Simulation summary

(La, Mo) co-doped monoclinic Hf$_{0.5}$Zr$_{0.5}$O$_2$ (P21/c) with 12.5% La and 6.25% Mo on the cation sites, fully relaxed Hf$_{13}$Zr$_{13}$La$_4$Mo$_2$O$_{64}$ supercell, one special quasi-random structure by hybrid DFT (HSE06) (remark: not checked against measurements; the monoclinic phase is strongly distorted) -> calculated bandgap energy (counting any defect levels) 3.52 eV
TiO$_2$ in the rutile structure with 4 V in place of Ti and 1 vacant Ti site for every 12 formula units, most stable configuration found, fully relaxed cell, P1 symmetry by HSE06 on r2SCAN+rVV10 geometries (remark: not checked against measurements) -> calculated bandgap energy 2.97 eV
monoclinic (P21/c) HfO2 with Ca on 6.25% of the cation sites and Nb on 12.5% of the cation sites, stress-free, one quasi-random Hf26Nb4Ca2O64 cell by DFT-LDA (remark: not checked against measurements) -> calculated bandgap energy (counting any defect levels) 3.06 eV
germanium-doped wurtzite Zn$_{0.67}$Mg$_{0.33}$O (4.17% of the cation sites) with 4.17% compensating cation vacancies, fully relaxed Zn$_{28}$Mg$_{16}$Ge$_2$O$_{48}$ supercell, one special quasi-random structure by hybrid DFT (HSE06) (remark: this method missed its lab check) -> calculated bandgap energy (counting any defect levels) 2.80 eV